Formula  System  Method  Remark  Overall barrier (largest rise from any state to a later one, desorption included) [eV]
hydroxylated m-HfO2(-111), OH_t = 2.3 nm⁻² and OH_br = 2.3 nm⁻² (t = terminal, br = bridging)  reaction O-H* + TaCl5 → O-TaCl4* + HCl (first ligand exchange), surface cell area 1.31 nm²  HSE06-D3(BJ)//r2SCAN+rVV10  r2SCAN+rVV10 missed its lab check on barriers; other bonds change too; the path ends above the lowest product, and the step's own rise may be far lower; the saddle may be that of another motion  1.92